{"formula": "Mg3Cu5O8", "sg": "Pm", "xc": "DFT-PBE", "magnetic moment per atom [Bohr magnetons per atom]": 0.13}
{"formula": "TmNiSb", "sg": "F-43m", "xc": "WC", "remark": "doubtful: the run may have ended in a false, metastable or unconverged electronic or spin state", "magnetic moment per atom [Bohr magnetons per atom]": 0.57}
{"formula": "Fe5Mn", "sg": "P-3m1", "case": "+1.5% equibiaxial strain in (0001), other strain components zero", "xc": "DFT (LDA)", "magnetic moment per atom [Bohr magnetons per atom]": 1.84}
{"formula": "EuSnO2Cl2", "sg": "P4mm", "xc": "DFT-PBEsol", "magnetic moment per atom [Bohr magnetons per atom]": 1.06}
{"formula": "MnNiCo2", "sg": "I4/mmm", "case": "in the Co2NiAl lattice", "xc": "revPBE", "magnetic moment per atom [Bohr magnetons per atom]": 1.73}
{"formula": "Cr2OTeBr2", "sg": "Pmm2", "xc": "DFT-PBEsol", "magnetic moment per atom [Bohr magnetons per atom]": 1.09}
{"formula": "ZnNi", "sg": "P4/mmm", "case": "in the PdZn lattice", "xc": "DFT (r2SCAN)", "magnetic moment per atom [Bohr magnetons per atom]": 0.00}
{"formula": "InMn2LiTe4", "sg": "I-42m", "xc": "hybrid DFT (HSE06)", "magnetic moment per atom [Bohr magnetons per atom]": 0.00}
{"formula": "NiCrY2O6", "sg": "P21/c", "xc": "DFT (r2SCAN)", "magnetic moment per atom [Bohr magnetons per atom]": 0.40}
{"formula": "CuF2", "case": "sheet", "xc": "DFT-PBE", "magnetic moment per atom [Bohr magnetons per atom]": 0.33}
{"formula": "Cu3Co3Fe2", "sg": "P-4m2", "xc": "DFT-PBE", "magnetic moment per atom [Bohr magnetons per atom]": 1.29}
{"formula": "AlMn2Nb", "sg": "Fm-3m", "case": "ferromagnetic", "xc": "WC", "magnetic moment per atom [Bohr magnetons per atom]": 0.50}
{"formula": "MnKF3", "sg": "P4/mmm", "xc": "DFT-PBEsol", "magnetic moment per atom [Bohr magnetons per atom]": 0.00}
{"formula": "CdCl2-type NiCl2", "sg": "R-3m", "case": "under 4.5 GPa pressure", "xc": "DFT (LDA)", "magnetic moment per atom [Bohr magnetons per atom]": 0.67}
{"formula": "CoK2Se2", "sg": "Ibam", "case": "antiferromagnetic order between adjacent (110) planes", "xc": "DFT-PBEsol", "magnetic moment per atom [Bohr magnetons per atom]": 0.00}
{"formula": "Fe2CaGe2O8", "sg": "P-3", "xc": "PBE+U", "magnetic moment per atom [Bohr magnetons per atom]": 0.00}